First-principles data

DFT-r2SCAN gives In3GaAs4 in P-4m2 (-0.75% biaxial strain in the (110) plane) a lattice strain Δd/d_0 of the (110) planes of 0.773 %. DFT-HSE06 predicts that Mo2Ti3Mn in R-3m has a formation enthalpy of 0.37 eV/atom. DFT-PBEsol gives Ge4SSe2Te in #10 a bulk modulus K of 64 GPa. PET-OMAD-S (machine-learned potential) predicts that Sn5GeSi4C2 in #8 has a bulk modulus K of 74 GPa.